## Ba3Ga2Zn2 in C2/m
r²SCAN results
mean atoms-in-molecules (AIM) charge on Ba: 1.12 e
mean atoms-in-molecules (AIM) charge on Zn: -0.62 e
mean atoms-in-molecules (AIM) charge on Ga: -1.06 e

## Li2BaSiO4 in P63cm
r²SCAN results
rigidity modulus: 41.5 GPa
Young's modulus (Y): 106 GPa
negative ratio of transverse to axial strain: 0.28
mass density: 4.03 g/cm^3
bulk modulus: 81.5 GPa
universal anisotropy: 0.11

## Mo5V3 in P4/mmm
r²SCAN results
second-order elastic constant C11: 443 GPa
second-order elastic constant C12: 146 GPa
second-order elastic constant C13: 152 GPa
second-order elastic constant C33: 438 GPa
second-order elastic constant C44: 65.0 GPa
second-order elastic constant C66: 70.7 GPa

## Cl6KOs in R-3
r2SCAN+rVV10 shifted to the HSE06 gap results
n(0): 2.20
ε_∞: 4.86
n(589 nm): 2.70
birefringence Δn at long wavelengths: 0.027
birefringence at 589 nm: 0.177
photon energy at which the direct absorption coefficient reaches 1 μm⁻¹: 2.22 eV